{"compound": "bcc iron(001) slab", "space_group": "Im-3m", "system": "5.6 Å thick film", "method": "optB88-vdW", "magnetic moment [μB per atom]": 2.6}
{"compound": "Rb4SrMgZn2F12", "space_group": "I4/mmm", "method": "revPBE+D3(BJ)", "remark": "doubtful: it includes the strain energy of another functional's geometry", "formation enthalpy [eV atom⁻¹]": -2.9}
{"compound": "GeSi3", "space_group": "P3m1", "system": "P substituting for Si (site 5 of 9), 1 in 27", "method": "r²SCAN", "remark": "doubtful", "total spin moment per cell [μ_B]": 0.250, "maximum site-projected spin moment [μ_B]": 0.017}
{"compound": "Au4PbGe", "space_group": "I-4m2", "method": "DFT-LDA", "calculated Eg [eV]": 0.0}
{"compound": "rhombohedral Sb", "space_group": "R-3m", "method": "PBEsol+SOC", "remark": "doubtful", "density of states within about 0.2 eV of the Fermi energy [states/eV per atom]": 0.072}
{"compound": "HfZrSe3Te", "space_group": "P3m1", "system": "substitutional Sb impurity at the Te site (SbTe), 1/4 substitution", "method": "rev-vdW-DF2", "density of states within about 0.4 eV of the Fermi energy [states/eV per atom]": 0.262}
{"compound": "CoNiB", "space_group": "Fmmm", "method": "GGA-PBE", "density of states within about 0.2 eV of the Fermi energy [states/eV per atom]": 0.845, "spin polarization P close to the Fermi level [%]": -25.00, "maximum site-projected spin moment [μ_B]": 0.712}
{"compound": "In2GaAlSb4(010) slab", "space_group": "Cm", "system": "9.1 Å thick film", "method": "r²SCAN", "E_vac − E_VBM [eV]": 4.9}
{"compound": "CoNi2Al2(010) slab", "space_group": "Imm2", "system": "3.5 Å thick film", "method": "EAM (force field)", "surface energy per unit area [J m-2]": 2.5}
{"compound": "EuLu3Hg2Cd2", "space_group": "P-4m2", "method": "MACE-MPA-0 (machine-learned potential)", "formation enthalpy [eV atom⁻¹]": -0.4}
{"compound": "cristobalite-type boron phosphate", "space_group": "I-4", "system": "neutral vacancy on the P sublattice (VP), supercell size: 30 atoms, reference: pure elements", "method": "SCAN", "remark": "doubtful: it includes the strain energy of another functional's geometry", "E_form [eV]": 13.3}
{"compound": "Hf2ZrTi3H6", "space_group": "Pm", "method": "GGA-PBE", "formation enthalpy [eV atom⁻¹]": -0.4}
{"compound": "CdHgZnS3", "space_group": "P3m1", "system": "neutral antisite Hg on the Zn sublattice (HgZn), (0001) biaxial strain ε = +2% (indexed on the ordered crystal's axes), 24 atoms per cell, elemental reference states", "method": "WC", "remark": "doubtful: it includes the strain energy of another functional's geometry", "E_form [eV]": 0.7}
{"compound": "InGaAl3P2As3", "space_group": "Cm", "method": "MACE-MPA-0 (machine-learned potential)", "GH [GPa]": 35.02, "Young's modulus E in the Hill approximation [GPa]": 91.45, "largest normal-mode wavenumber at the simulation cell's Brillouin-zone center [cm⁻¹]": 398.4, "mixing energy relative to Ga2Al3P2As3 and In2Al3P2As3 in the Cm structure [meV per atom]": 1.689, "Poisson's ratio (Voigt–Reuss–Hill average)": 0.306, "Vickers hardness predicted by an empirical model [GPa]": 5.289}
{"compound": "NiCuAl2", "space_group": "P4/mmm", "method": "PET-OMat-S (machine-learned potential)", "average volume per atom [Å³ per atom]": 13}
{"compound": "GaB2As3(110) slab", "space_group": "Cmc21", "system": "5.4 Å thick film", "method": "GGA-PBEsol", "conduction band minimum below the vacuum level [eV]": 4.6}
{"compound": "palladium diselenide", "space_group": "Pa-3", "system": "substitutional Bi impurity at the Se site (BiSe), 1/16 substitution", "method": "rSCAN", "density of states within about 0.4 eV of the Fermi energy [states/eV per atom]": 0.521}
{"compound": "SnSi5", "space_group": "P-3m1", "system": "P substituting for Si (site 3 of 5), 10% P", "method": "r²SCAN", "density of states within about 0.4 eV of the Fermi energy [states/eV per atom]": 0.126}
{"compound": "LiNbWO6", "space_group": "R3", "system": "Zn substituting for Li, 1 in 4", "method": "GGA-PBE", "calculated largest spacing between adjacent energy levels near the Fermi level [eV]": 2.042, "calculated occupied-unoccupied gap [eV]": 0.000}
{"compound": "Mg3Cd3Te5S", "space_group": "P31m", "method": "GGA-PBE", "average volume per atom [Å³ per atom]": 33}
{"compound": "ZrRuN2(11-20) slab", "space_group": "R-3m", "system": "5.0 Å thick film", "method": "GGA-PBEsol", "work function φ [eV]": 3.9}
{"compound": "TiSSe", "space_group": "P-3m1", "method": "PBE+D3(BJ)", "Fermi-level density of states [states/eV per atom]": 0.287}
{"compound": "W3Ge2Si4(100) slab", "space_group": "Fmm2", "system": "9.2 Å thick film", "method": "GGA-PBE", "density of states within about 0.2 eV of the Fermi energy [states/eV per atom]": 0.561}
{"compound": "GaAl2AsSb2(010) slab", "space_group": "Imm2", "system": "19.1 Å thick film", "method": "rSCAN", "E_vac − E_VBM [eV]": 5.1}
{"compound": "tetragonal bismuth oxyiodide", "system": "free-standing 2D crystal, 1-layer", "method": "HSEsol", "conduction band minimum below the vacuum level [eV]": 4.7}
{"compound": "chalcopyrite silver gallium selenide", "system": "substitutional Sb impurity at the Se site (SbSe), 1/20 substitution", "method": "r²SCAN", "unit cell dimension a [Å]": 6.029, "c-axis length [Å]": 11.05, "avg. dopant–NN distance (4 neighbors) [Å]": 2.642, "relative change in volume per atom [%]": 0.939}
{"compound": "CdZnPF", "space_group": "P-6m2", "method": "GGA-PBEsol", "formation enthalpy [eV atom⁻¹]": -0.9}
{"compound": "CsCu2Br3", "space_group": "Cmcm", "system": "neutral vacancy on the Cs sublattice (VCs), supercell size: 24 atoms, reference: pure elements", "method": "GGA-PBE", "E_form [eV]": 3.1}
{"compound": "Ge3Sn4Si", "space_group": "Cm", "method": "GGA-PBE", "average volume per atom [Å³ per atom]": 31}
{"compound": "TaRuNiAl", "space_group": "P4mm", "method": "GGA-PBEsol", "compression modulus [GPa]": 211}
{"compound": "BiSbSe2I2", "space_group": "P21/m", "system": "sheet, 1 layer", "method": "HSEsol", "calculated Eg [eV]": 1.8}
{"compound": "In2TeS(100) slab", "space_group": "Pmn21", "system": "8.4 Å thick film", "method": "PBE0@PBE", "calculated Eg [eV]": 2.1}